DFT results

intermetallic TaMoRuRh5 (Pmm2) was studied in SevenNet-0 (machine-learned potential), where its shear modulus (VRH average) equals 58.15 GPa, its isotropic Young's modulus in the Voigt–Reuss–Hill (VRH) scheme equals 161.7 GPa, its ν (Hill average) equals 0.390, its speed of sound (longitudinal, polycrystalline) equals 5.069 km/s, its aggregate shear-wave velocity VS equals 2.152 km/s and its θD from the mean sound velocity equals 295.3 K.
intermetallic V3Fe4 (I4/mmm) (-2% equibiaxial strain in (001)) was studied in GGA-PBEsol (remark: doubtful), where its strain perpendicular to the (001) plane equals 1.825 %.
Within GGA-PBEsol, Hf3Ti5C4S2O2 (Pm) (in the Hf3Zr5C4S2O2 lattice) is found to have a density of states within about 0.4 eV of the Fermi energy of 0.432 states/eV per atom.
Within r²SCAN, FrKNaSb (francium potassium sodium antimonide) (P-3m1) is found to have a θD from the mean sound velocity of 130.0 K.
KOsF6 (R-3) was studied in vdW-DF-cx (remark: doubtful), where its hole effective mass (harmonic mean over directions) equals 6.830 mₑ.
In6PAs5 (C222) (+1% equibiaxial strain in (100)) was studied in PET-MAD-S 1.6 (machine-learned potential), where its mean atomic volume equals 28.2 Å^3/atom.
NaYIn2I6 (R3) was studied in SevenNet-l3i5 (machine-learned potential), where its lowest zone-center optical phonon frequency (negative if imaginary) equals 21.29 cm^-1.
Bi2O2S (bismuth oxysulfide) (Pnnm) (+0.5% equibiaxial strain in (100)) was studied in PET-OMat-S (machine-learned potential), where its mean atomic volume equals 18.6 Å^3/atom.